Calculated properties

Bi substituting for Si in Ti5Ge2Si (Fmmm) (1 in 4) was studied in TM (remark: doubtful: it includes the strain energy of another functional's geometry), where its energy of substitution equals 1.08 eV.

Within PBEsol, a barium dopant on a strontium site in SrY₂Al₉ (R3̄m) (1 in 4) is found to have an energy of substitution of -0.02 eV.

a (0 1 0)-oriented Au₅Sn₂Sb₂ surface (C2/m) (4.4 Å film) was studied in r2SCAN (remark: doubtful: the cells may differ in a second way, such as a distortion that only some of them made, so their differences needn't come from the stated change), where its E_surf equals 0.31 J m⁻².

Within LDA, WNiP (P6̄2m) (remark: doubtful: it includes the strain energy of another functional's geometry) is found to have a formation energy of -0.47 eV atom⁻¹.

NaCl-type RaO was studied in N12-SX, where its calculated direct gap Eg,dir equals 3.188 eV.

a (101̄0)-oriented Sr₂Mg₆Zn₃ surface (P6̄2m) (22.1 Å film) was studied in PBEsol, where its E_surf equals 0.70 J m⁻².

Within PBEsol, a chromium dopant on a vanadium site in B2 VRu (Pm3̄m) (6.25% Cr) is found to have a lattice parameter a of 2.971 Å, an avg. dopant–NN distance (8 neighbors) of 2.632 Å and a relative change in volume per atom of 0.062 %.

The (10-10) surface of La3CoAl3Si2 (P-62m) (12.2 Å film) was studied in LDA, where its WF equals 2.92 eV.

The (10-10) surface of Y3IrAu2In3 (P-62m) (13.2 Å film) was studied in PBEsol, where its DOS near EF (about ±0.2 eV) equals 0.808 states/eV per atom.

Within LDA, SbAsSe4 (Cm) is found to have an electron effective mass m* of 0.27 m_0.

An iron dopant on a silicon site (site 2 of 2) in kyanite (Al₂SiO₅) (1 in 4) was studied in rSCAN, where its total magnetization of the cell equals 4 μB and its maximum spin magnetic moment on a single atom equals 3.280 μB.

Bi₂MoO₆ (Aea2) was studied in LDA (remark: doubtful: it includes the strain energy of another functional's geometry), where its formation energy equals -1.94 eV atom⁻¹.